{"formula": "cubic BN (F-43m) with O on 6.25% of the N sites (5.3×10²¹ cm⁻³)", "case": "periodic array of neutral dopants, at the undoped r2SCAN lattice, no spin-orbit coupling", "xc": "TASK on r²SCAN geometries", "remark": "the same calculation in HSE06 missed its lab check", "optical effective mass for the same electron doping modeled by a rigid Fermi-level shift in the undoped host [m_e]": 0.456, "unscreened plasma frequency ħω_p (rigid-band model of the undoped host, same electron density) [eV]": 4.01}